DFT results

At the r2SCAN+U level, SrGe2O5 [P212121] shows a volume per atom of 11.5 A^3/atom. According to r2SCAN, Mo9Si [C2/m] has a volume per atom of 15.3 A^3/atom. At the r2SCAN level, CrTiNb8O7 [P4/mmm] shows a formation energy from the elements of -1.80 eV atom⁻¹. At the r2SCAN level, AgAl3O5 [C2/m] shows a formation energy from the elements of -2.74 eV atom⁻¹.